Computed values

- In2AlP3 in Cm, (010) surface, 6.1 Å film: r2SCAN meta-GGA IP 5.6 eV
- zirconium titanate in I41md, neutral O vacancy (V_O) (next to 2 Ti and 1 Zr), 36-atom cell, from the pure elements: r2SCAN meta-GGA energy of formation 6.0 eV
- In5Ga3Se5S3 in P3m1: r2SCAN+D3(BJ) calculated width of the largest electronic gap close to EF 0.973 eV, calculated HOMO-LUMO gap 0.973 eV
- V3CrMoAl in I4/mmm: SevenNet-l3i5 (machine-learned potential) formation enthalpy -0.1 eV per atom
- ZrPd2Au in I4/mmm, Ag incorporated on the Pd sublattice (Ag_Pd), 1 in 16: r2SCAN+SOC (remark: doubtful: it includes the strain energy of another functional's geometry) ΔE_sub 1.1 eV
- MnFe5CoGe in Pm: MACE-MPA-0 (machine-learned potential) formation enthalpy 0.0 eV per atom
- RbTlI2 in R3m, (11-20) face, 7.4 Å film: r2SCAN meta-GGA calculated bandgap energy 3.1 eV
- CrAl7 in Fm-3m, neutral N in an interstitial position (N_i), 32-atom cell, Al-rich: DFT-LDA (remark: doubtful: it includes the strain energy of another functional's geometry) energy of formation -1.9 eV
- palladium, substitutional Hf dopant (Hf_Pd), 1 in 27: DFT-LDA near-Fermi-level density of states (DOS, window half-width ≈ 0.4 eV) 1.470 states/eV per atom
- barium nitride hydride in R3m, neutral H self-interstitial (H_i), 28-atom cell: DFT-LDA calculated width of the largest electronic gap close to EF 1.355 eV, calculated HOMO-LUMO gap 0.000 eV
- Sc2AlNbO7 in Cm: r2SCAN meta-GGA calculated Eg (direct) 4.767 eV
- Co2Ni2Ge3Si5 in Cm, Fe substituting for Co (next to 4 Ge and 4 Si), 16.7% Fe: optB88-vdW near-Fermi-level density of states (DOS, window half-width ≈ 0.4 eV) 0.282 states/eV per atom
- MgZnO2 in Pmc21, (010) face, 16.8 Å film: SCAN IP 5.2 eV
- LiNd2O3H in Immm: PET-OMat-S (machine-learned potential) volume 12 Å^3/atom
- SrTa2O6 in P-31m, (10-11) surface, 10.4 Å film: DFT-LDA calculated bandgap energy 4.3 eV [expt.: bulk SrTa2O6 (orthorhombic, Pnma): band gap 4.4 eV]
- Ba2TlPCl2 in P-6m2, (11-20) surface, 6.7 Å film: PBE0@PBE IP 3.4 eV
- TiTaAl in P63/mmc, (10-10) face, 3.9 Å film: HSE06 hybrid DFT calculated bandgap energy 0.0 eV
- CaCu2O3 in Pmmn, Cr incorporated on the Ca sublattice (Cr_Ca), 1 in 8: HSE06 hybrid DFT (remark: doubtful) net magnetic moment of the simulation cell (spin only) 2.174 μB
- WMo2Ge6 in Fmmm, (010) face, 8.2 Å film: MS1 near-Fermi-level density of states (DOS, window half-width ≈ 0.2 eV) 0.626 states/eV per atom
- Be6Mn8Si6O24SeS in P23: HISS (remark: not the ground state) magnetic moment per atom 0.9 μB/atom
- BaAl2Ga2O7 in P63/m: DFT (PBEsol) elastic stiffness c33 298.5 GPa, elastic stiffness c44 71.44 GPa, highest zone-center phonon frequency of the computed cell 898.2 cm^-1, excess enthalpy over a mechanical mixture of P63/m BaGa4O7 and P63/m BaAl4O7 22.74 meV/atom, ν_VRH 0.291, polycrystalline longitudinal elastic wave velocity vl 7.083 km/s
- CeIrAlH2 in P63/mmc: HSE06 hybrid DFT (remark: doubtful: the run may have ended in a false, metastable or unconverged electronic or spin state) near-Fermi-level density of states (DOS, window half-width ≈ 0.4 eV) 0.520 states/eV per atom, spin polarization near the Fermi level 47.68 %, maximum atom-resolved spin moment 0.682 μB
- BaCuSi2P3 in P21/m, Na incorporated on the Ba sublattice (Na_Ba), 1 in 6: HSE06 hybrid DFT (remark: doubtful: it includes the strain energy of another functional's geometry) ΔE_sub 3.0 eV
- TaMo2 in P4/mmm, neutral Mo vacancy (V_Mo) (next to 8 Mo), 24-atom cell: MS-B86bl near-Fermi-level density of states (DOS, window half-width ≈ 0.4 eV) 0.721 states/eV per atom
- ullmannite-type IrSbSe in P213: HSE06 hybrid DFT formation enthalpy -0.7 eV per atom
- kyanite (Al2SiO5), Li incorporated on the Si sublattice (Li_Si) (site 2 of 2), 1 in 8: r2SCAN meta-GGA (remark: doubtful: the cell isn't fully relaxed) calculated width of the largest electronic gap close to EF 5.204 eV, calculated HOMO-LUMO gap 0.370 eV [expt.: undoped Al2SiO5 (kyanite, P-1): band gap 9.4 eV (300 K, normal-incidence specular reflectance)]
- AuGaTe2 in P1: r2SCAN+D3(BJ) calculated width of the largest electronic gap close to EF 0.478 eV, calculated HOMO-LUMO gap 0.478 eV
- KPbP in P63mc, C incorporated on the P sublattice (C_P), 12.5% C: PBEsol+D3(BJ) (remark: doubtful: the moment doesn't fit the electron count, so bands are partly filled on this k-mesh) calculated width of the largest electronic gap close to EF 0.284 eV, calculated HOMO-LUMO gap 0.000 eV
- hexagonal GST-147, Ta incorporated on the Sb sublattice (Ta_Sb) (site 2 of 2), 1 in 12: DFT (PBEsol) net magnetic moment of the simulation cell (spin only) 1.957 μB, maximum atom-resolved spin moment 1.603 μB
- In2AlAs3 in Cmc21, (110) face, 12.4 Å film: optB88-vdW electron affinity (EA) 4.3 eV
- PdNiSn4 in P4/mmm: DFT-LDA near-Fermi-level density of states (DOS, window half-width ≈ 0.4 eV) 0.422 states/eV per atom
- HfTeSe4 in P2/m, 2D form, 2 layers: HSE06+D3(BJ) (remark: doubtful) direction-averaged hole mass mh (harmonic mean) 0.369 m_0